Cd2Pt3O8 (cadmium platinum oxide) in R-3m, temperature: 300 | Boltzmann equation in PET-MAD, on a structure that the potential relaxed and DFT didn't | average lattice thermal conductivity at 300 K from the Boltzmann transport equation with a machine-learned potential 16.03 W/mK | κph at 300 K along the most thermally conductive direction, from the BTE using a machine learning potential (MLP) 19.60 W/mK | min. principal κL (300 K, BTE, MLIP) 8.89 W/mK | highest-to-lowest directional ratio of lattice thermal conductivity κl at 300 K obtained by solving the BTE with a machine learning potential (MLP) 2.21 | average lattice thermal conductivity without isotope scattering at 300 K from the Boltzmann transport equation with a machine-learned interatomic potential 16.24 W/mK | average phonon broadening relative to mode frequency at 300 K from the BTE with a machine-learning force field 0.99 %
HfW2N4 in Pnnm, temperature: 300 | Boltzmann equation in PET-MAD, on a structure that the potential relaxed and DFT didn't | average lattice thermal conductivity at 300 K from the Boltzmann transport equation with a machine-learned potential 33.74 W/mK | κph at 300 K along the most thermally conductive direction, from the BTE using a machine learning potential (MLP) 55.09 W/mK | min. principal κL (300 K, BTE, MLIP) 15.91 W/mK | highest-to-lowest directional ratio of lattice thermal conductivity κl at 300 K obtained by solving the BTE with a machine learning potential (MLP) 3.46 | average lattice thermal conductivity without isotope scattering at 300 K from the Boltzmann transport equation with a machine-learned interatomic potential 36.21 W/mK | average phonon broadening relative to mode frequency at 300 K from the BTE with a machine-learning force field 0.56 %
KNd2AlO5 (potassium neodymium aluminum oxide) in I4/mcm, temperature: 300 | Boltzmann equation in PET-OMat, on a structure that the potential relaxed and DFT didn't | average lattice thermal conductivity at 300 K from the Boltzmann transport equation with a machine-learned potential 2.69 W/mK | κph at 300 K along the most thermally conductive direction, from the BTE using a machine learning potential (MLP) 3.19 W/mK | min. principal κL (300 K, BTE, MLIP) 2.45 W/mK | highest-to-lowest directional ratio of lattice thermal conductivity κl at 300 K obtained by solving the BTE with a machine learning potential (MLP) 1.30 | average lattice thermal conductivity without isotope scattering at 300 K from the Boltzmann transport equation with a machine-learned interatomic potential 2.71 W/mK | average phonon broadening relative to mode frequency at 300 K from the BTE with a machine-learning force field 2.89 %
quicklime in P6_3/mmc, temperature: 300, grain: 20 | Boltzmann equation in PET-MAD, on a structure that the potential relaxed and DFT didn't | average lattice thermal conductivity at 300 K from the Boltzmann transport equation with a machine-learned potential 13.90 W/mK | κph at 300 K along the most thermally conductive direction, from the BTE using a machine learning potential (MLP) 14.54 W/mK | min. principal κL (300 K, BTE, MLIP) 12.62 W/mK | highest-to-lowest directional ratio of lattice thermal conductivity κl at 300 K obtained by solving the BTE with a machine learning potential (MLP) 1.15 | average lattice thermal conductivity without isotope scattering at 300 K from the Boltzmann transport equation with a machine-learned interatomic potential 14.29 W/mK | average phonon broadening relative to mode frequency at 300 K from the BTE with a machine-learning force field 1.71 %; vs experiment: CaO (Fm-3m): thermal conductivity 14 W/(m K) (ceramic, pore-free)
Na-Ti-Pd-Bi compound NaTi2Pd3Bi3 in Cc, temperature: 300 | Boltzmann equation in PET-MAD, on a structure that the potential relaxed and DFT didn't | average lattice thermal conductivity at 300 K from the Boltzmann transport equation with a machine-learned potential 2.87 W/mK | κph at 300 K along the most thermally conductive direction, from the BTE using a machine learning potential (MLP) 3.16 W/mK | min. principal κL (300 K, BTE, MLIP) 2.70 W/mK | highest-to-lowest directional ratio of lattice thermal conductivity κl at 300 K obtained by solving the BTE with a machine learning potential (MLP) 1.17 | average lattice thermal conductivity without isotope scattering at 300 K from the Boltzmann transport equation with a machine-learned interatomic potential 2.88 W/mK | average phonon broadening relative to mode frequency at 300 K from the BTE with a machine-learning force field 1.40 %
KBaSb (potassium barium antimonide) in P6_3/mmc, temperature: 300 | Boltzmann equation in PET-MAD, on a structure that the potential relaxed and DFT didn't | average lattice thermal conductivity at 300 K from the Boltzmann transport equation with a machine-learned potential 0.98 W/mK | κph at 300 K along the most thermally conductive direction, from the BTE using a machine learning potential (MLP) 1.08 W/mK | min. principal κL (300 K, BTE, MLIP) 0.92 W/mK | highest-to-lowest directional ratio of lattice thermal conductivity κl at 300 K obtained by solving the BTE with a machine learning potential (MLP) 1.18 | average lattice thermal conductivity without isotope scattering at 300 K from the Boltzmann transport equation with a machine-learned interatomic potential 0.98 W/mK | average phonon broadening relative to mode frequency at 300 K from the BTE with a machine-learning force field 3.60 %
strontium germanate in Pm-3m, temperature: 300, grain: 20 | Boltzmann equation in PET-MAD, on a structure that the potential relaxed and DFT didn't | average lattice thermal conductivity at 300 K from the Boltzmann transport equation with a machine-learned potential 11.21 W/mK | κph at 300 K along the most thermally conductive direction, from the BTE using a machine learning potential (MLP) 11.21 W/mK | min. principal κL (300 K, BTE, MLIP) 11.21 W/mK | highest-to-lowest directional ratio of lattice thermal conductivity κl at 300 K obtained by solving the BTE with a machine learning potential (MLP) 1.00 | average lattice thermal conductivity without isotope scattering at 300 K from the Boltzmann transport equation with a machine-learned interatomic potential 11.32 W/mK | average phonon broadening relative to mode frequency at 300 K from the BTE with a machine-learning force field 2.70 %
CaMnPt2O6 (calcium manganese platinum oxide) in P2/m, temperature: 300 | Boltzmann equation in PET-OMat, on a structure that the potential relaxed and DFT didn't | average lattice thermal conductivity at 300 K from the Boltzmann transport equation with a machine-learned potential 12.93 W/mK | κph at 300 K along the most thermally conductive direction, from the BTE using a machine learning potential (MLP) 16.73 W/mK | min. principal κL (300 K, BTE, MLIP) 9.24 W/mK | highest-to-lowest directional ratio of lattice thermal conductivity κl at 300 K obtained by solving the BTE with a machine learning potential (MLP) 1.81 | average lattice thermal conductivity without isotope scattering at 300 K from the Boltzmann transport equation with a machine-learned interatomic potential 12.99 W/mK | average phonon broadening relative to mode frequency at 300 K from the BTE with a machine-learning force field 1.88 %
Mg4VO5 (magnesium vanadium oxide) in R-3m, temperature: 300 | Boltzmann equation in PET-OMat, on a structure that the potential relaxed and DFT didn't (remark: without scattering by spins) | average lattice thermal conductivity at 300 K from the Boltzmann transport equation with a machine-learned potential 19.63 W/mK | average lattice thermal conductivity without isotope scattering at 300 K from the Boltzmann transport equation with a machine-learned interatomic potential 21.20 W/mK
hawleyite (cadmium sulphide), temperature: 300 | Boltzmann equation in PET-MAD, on a structure that the potential relaxed and DFT didn't | average lattice thermal conductivity at 300 K from the Boltzmann transport equation with a machine-learned potential 13.81 W/mK | κph at 300 K along the most thermally conductive direction, from the BTE using a machine learning potential (MLP) 13.81 W/mK | min. principal κL (300 K, BTE, MLIP) 13.81 W/mK | highest-to-lowest directional ratio of lattice thermal conductivity κl at 300 K obtained by solving the BTE with a machine learning potential (MLP) 1.00 | average lattice thermal conductivity without isotope scattering at 300 K from the Boltzmann transport equation with a machine-learned interatomic potential 14.50 W/mK | average phonon broadening relative to mode frequency at 300 K from the BTE with a machine-learning force field 1.02 %; vs experiment: CdS (P63mc): thermal conductivity 0.2 W/(cm K) (300 K)
CuFe7Au6O14 (copper iron gold oxide) in R-3, temperature: 300, grain: 50 | Boltzmann equation in PET-OMat, on a structure that the potential relaxed and DFT didn't | average lattice thermal conductivity at 300 K from the Boltzmann transport equation with a machine-learned potential 15.81 W/mK | κph at 300 K along the most thermally conductive direction, from the BTE using a machine learning potential (MLP) 23.15 W/mK | min. principal κL (300 K, BTE, MLIP) 12.14 W/mK | highest-to-lowest directional ratio of lattice thermal conductivity κl at 300 K obtained by solving the BTE with a machine learning potential (MLP) 1.91 | average lattice thermal conductivity without isotope scattering at 300 K from the Boltzmann transport equation with a machine-learned interatomic potential 15.88 W/mK | average phonon broadening relative to mode frequency at 300 K from the BTE with a machine-learning force field 1.38 %